{"compound": "HfTiAg", "space_group": "#129", "method": "DFT (PBEsol)", "average volume per atom [Å³/atom]": 18.1}